First-principles data

We ran HISS on ordered BaAcO₂I₀.₅Br₀.₅ (Amm2, No. 38) (remark: doubtful: it includes the strain energy of another functional's geometry) and found that its E_mix (ref. BaAcO₂I and BaAcO₂Br, both I4mm) is 2.717 meV atom⁻¹.